Task: estimate the RPBE on r2SCAN geometries result for Ga on N's site in HfN (Fm-3m) (remark: not checked against measurements).
Answer: solution energy of Ga relative to bulk Ga and N2 6.09 eV

Task: estimate the PBEsol on r2SCAN geometries result for rhodium at the aluminum position (Rh(Al)) in Ru2Al3 (I4/mmm) (most stable of the symmetry-inequivalent sites, chemical-potential limits from the pure elements or the onset of spontaneous vacancies, other compounds neglected) (remark: not checked against measurements).
Answer: defect formation energy of dissolved Rh, Ru-rich chemical potentials, bulk Rh reference 0.63 eV and defect formation energy of dissolved Rh, Al-rich chemical potentials, bulk Rh reference 1.75 eV

Q: What does optB86b-vdW on r2SCAN geometries give for manganese at the boron position (Mn(B)) in NbB2 (P6/mmm) (remark: not checked against measurements)?
A: The heat of solution of manganese (references: bulk Mn and bulk B) is 1.76 eV.

Q: What does r2SCAN meta-GGA give for Ru on Ni's site in Ni2Al3 (P-3m1) (remark: not checked against measurements)?
A: The heat of solution of ruthenium (references: bulk Ru and bulk Ni) is 0.50 eV.

Q: What does r2SCAN meta-GGA give for a palladium interstitial (Pd(i)) in Ta2AlC (P63/mmc) (remark: not checked against measurements)?
A: The solution energy of Pd relative to bulk Pd is 0.31 eV.

Task: estimate the RPBE on r2SCAN geometries result for palladium at the silicon position (Pd(Si)) in CoSi2 (Fm-3m) (element-rich limits at μ_i = μ_i(pure element) or where a vacancy formation energy reaches zero, other compounds neglected) (remark: not checked against measurements).
Answer: defect formation energy of dissolved Pd, Co-rich chemical potentials, bulk Pd reference 0.54 eV and defect formation energy of dissolved Pd, Si-rich chemical potentials, bulk Pd reference 1.16 eV

Task: estimate the optB86b-vdW on r2SCAN geometries result for Cd on Nb's site in NbC (Fm-3m) (rich limits set by the pure elements or spontaneous vacancies, ignoring other compounds) (remark: not checked against measurements).
Answer: defect formation energy of dissolved Cd, Nb-rich chemical potentials, bulk Cd reference 4.29 eV and defect formation energy of dissolved Cd, C-rich chemical potentials, bulk Cd reference 4.17 eV

Task: estimate the optB86b-vdW on r2SCAN geometries result for zinc at the nitrogen position (Zn(N)) in V2N (P-31m) (most favorable crystallographically distinct site) (remark: not checked against measurements).
Answer: solution energy of Zn relative to bulk Zn and N2 7.19 eV

Q: What does r2SCAN meta-GGA give for tungsten at the nickel position (W(Ni)) in Ni3Si (Pm-3m) (element-rich limits at μ_i = μ_i(pure element) or where a vacancy formation energy reaches zero, other compounds neglected) (remark: not checked against measurements)?
A: The defect formation energy of dissolved W, Ni-rich chemical potentials, bulk W reference is 1.89 eV and the defect formation energy of dissolved W, Si-rich chemical potentials, bulk W reference is 1.31 eV.

Q: What does r2SCAN on r2SCAN+rVV10 geometries give for one triplet O2 molecule in a-SiOₓ (x = 1.5, Si44O66 model) (most stable site in a single supercell, center 2.83 Å from the nearest unperturbed host atom, shortest guest–host distance d(O–O) = 2.88 Å) (remark: not checked against measurements; the glass is a bond-switching model; the search can miss sites where the gas takes an electron or reacts)?
A: The gas insertion energy E_ins (w.r.t. the free gas, negative for binding) is -0.07 eV.

Task: estimate the optB86b-vdW on r2SCAN geometries result for bismuth at the silicon position (Bi(Si)) in IrSi (Pnma) (remark: not checked against measurements).
Answer: heat of solution of bismuth (references: bulk Bi and bulk Si) 2.68 eV

Q: What does RPBE on rescaled r2SCAN geometries give for interstitial Br in TiAl3 (I4/mmm) (most stable site, Br takes a site of Al and pushes that atom out, Br next to 6 Al and 3 Ti, host Al displaced off the lattice sites, Br taken from Br2 gas) (remark: not checked against measurements)?
A: The heat of solution without zero-point correction is 4.70 eV and the energy of solution corrected for zero-point vibrations using r2SCAN frequencies is 4.72 eV.

Task: estimate the optB86b-vdW on r2SCAN geometries result for an osmium interstitial (Os(i)) in TiB2 (P6/mmm) (remark: not checked against measurements; may not be converged with the cell's size; it pushes an atom of B off its site).
Answer: solution energy of Os relative to bulk Os 11.52 eV

Task: estimate the PBEsol on r2SCAN geometries result for zirconium at the silicon position (Zr(Si)) in MoSi2 (I4/mmm) (element-rich limits at μ_i = μ_i(pure element) or where a vacancy formation energy reaches zero, other compounds neglected) (remark: not checked against measurements; may not be converged with the cell's size).
Answer: defect formation energy of dissolved Zr, Mo-rich chemical potentials, bulk Zr reference 1.30 eV and defect formation energy of dissolved Zr, Si-rich chemical potentials, bulk Zr reference 2.20 eV

Q: What does DD-PBE0 on r2SCAN geometries give for an Ga atom dissolved interstitially in amorphous Y2O3 (q = +1, E_F = E_g/2 above the VBM, average of the lowest-energy sites of all cells) (remark: not checked against measurements; a learned potential made the glass; the glass settled further in some cells)?
A: The solution energy relative to an isolated Ga atom is -2.73 eV.

Q: What does RPBE on r2SCAN geometries give for Rh on Si's site in Ni2Si (Pnma) (rich limits set by the pure elements or spontaneous vacancies, ignoring other compounds) (remark: not checked against measurements)?
A: The defect formation energy of dissolved Rh, Ni-rich chemical potentials, bulk Rh reference is 0.51 eV and the defect formation energy of dissolved Rh, Si-rich chemical potentials, bulk Rh reference is 2.06 eV.